Within ωB97M-V//ωB97X-D3(BJ), gaseous TeCl(NH2) (name: amidochlorotellurium) is found to have a contribution of tellurium 5p atomic orbitals to the molecular orbital that loses an electron on vertical ionization of 84 %, a contribution of chlorine 3p atomic orbitals to the molecular orbital that loses an electron on vertical ionization of 13 % and a r_rms (ionized orbital, vertical ionization) of 1.7 Å. gaseous TeO(OH) (name: hydroxooxotellurium) was studied in ωB97M-V//ωB97X-D3(BJ), where its contribution of tellurium 5p atomic orbitals to the molecular orbital that loses an electron on vertical ionization equals 61 %, its contribution of oxygen 2p atomic orbitals to the molecular orbital that loses an electron on vertical ionization equals 37 % and its r_rms (ionized orbital, vertical ionization) equals 1.7 Å. Within ωB97M-V//ωB97X-D3(BJ), gaseous TeOBr (name: bromooxotellurium) is found to have a contribution of tellurium 5p atomic orbitals to the molecular orbital that loses an electron on vertical ionization of 58 %, a contribution of oxygen 2p atomic orbitals to the molecular orbital that loses an electron on vertical ionization of 30 %, a contribution of bromine 4p atomic orbitals to the molecular orbital that loses an electron on vertical ionization of 10 % and a r_rms (ionized orbital, vertical ionization) of 1.8 Å. gaseous TeCl2 (name: tellurium dichloride) was studied in ωB97M-V//ωB97X-D3(BJ), where its contribution of tellurium 5p atomic orbitals to the molecular orbital that loses an electron on vertical ionization equals 78 %, its contribution of chlorine 3p atomic orbitals to the molecular orbital that loses an electron on vertical ionization equals 22 % and its r_rms (ionized orbital, vertical ionization) equals 1.8 Å. gaseous TeF2 (name: tellurium difluoride) was studied in ωB97M-V//ωB97X-D3(BJ), where its contribution of tellurium 5p atomic orbitals to the molecular orbital that loses an electron on vertical ionization equals 86 %, its contribution of fluorine 2p atomic orbitals to the molecular orbital that loses an electron on vertical ionization equals 12 % and its r_rms (ionized orbital, vertical ionization) equals 1.6 Å. Within ωB97M-V//ωB97X-D3(BJ), gaseous TeEtF (name: ethylfluorotellurium) is found to have a contribution of tellurium 5p atomic orbitals to the molecular orbital that loses an electron on vertical ionization of 90 %, a contribution of fluorine 2p atomic orbitals to the molecular orbital that loses an electron on vertical ionization of 6 % and a r_rms (ionized orbital, vertical ionization) of 1.6 Å.